tetragonal SrTiO<sub>3</sub>, scandium incorporated on the titanium sublattice (Sc<sub>Ti</sub>), charge -1, atom: Sr with 12 O at 2.59 to 2.95 Å, 3.4 Å from the defect by r2SCAN → ground-state partial charge on strontium from Bader analysis 1.62 e, change in Sr Bader charge relative to the perfect crystal -0.01 e
baddeleyite (ZrO<sub>2</sub>), complex of carbon incorporated on the oxygen sublattice and strontium incorporated on the zirconium sublattice (C<sub>O</sub>–Sr<sub>Zr</sub>), charge -2, on the O site with 4 Zr at 2.15 to 2.27 Å, atom: Sr with 6 O at 2.30 to 2.50 Å and 1 C at 2.54 Å, part of the defect by r2SCAN → ground-state partial charge on strontium from Bader analysis 1.57 e